First-principles data

PBEsol run on Si: silicon with 1 As added and 3 Si removed, in charge state −1, structure 686f3c finished: energy from the start = -0.32 eV